First-principles data

Calculations on Ba2CeZrO6 (C2/m) with r2SCAN yield a magnetization M of 0.00 μB/atom.
With r²SCAN+rVV10, we obtain for lead monotelluride (PbTe) (P-6m2) a magnetization M of 0.00 μB/atom.
With r²SCAN+D4, we obtain for tellurium(IV) oxide (TeO2) (P21/c) a magnetization M of 0.00 μB/atom.
Calculations on SrAu2Zn2 (I4/mmm) with r2SCAN yield a magnetization M of 0.00 μB/atom.
Calculations on LiAu3 (P63/mmc) with r2SCAN yield a magnetization M of 0.00 μB/atom.
With r2SCAN, we obtain for YCdSn3P5 (R3m) a magnetization M of 0.00 μB/atom.
Calculations on Ba2ZrSi2O8 (P4bm) with PBEsol yield a magnetization M of 0.00 μB/atom.
With r²SCAN+rVV10, we obtain for Sr2AgBiSe4 (Cmmm) a magnetization M of 0.00 μB/atom.
Calculations on ZnTiH2Se4 (P-1) with r²SCAN+D4 yield a magnetization M of 0.00 μB/atom.
Calculations on ZrBeB (Pmma) with r2SCAN yield a magnetization M of 0.00 μB/atom.
Calculations on magnesium silicon nitride (MgSiN2) (Pmc21) with r2SCAN yield a magnetization M of 0.00 μB/atom.
Calculations on Na3Cu3P2 (R-3m) with r²SCAN+rVV10 yield a magnetization M of 0.00 μB/atom.
With r2SCAN, we obtain for BaPbLaF7 (Cm) a magnetization M of 0.00 μB/atom.
Calculations on Sc5Tl3 (P63/mcm) with PBEsol yield a magnetization M of 0.00 μB/atom.
Calculations on Mg3ZrHg5 (R3m) with r²SCAN+rVV10 yield a magnetization M of 0.00 μB/atom.
With r2SCAN, we obtain for Os6B7H (P63/mmc) a magnetization M of 0.00 μB/atom.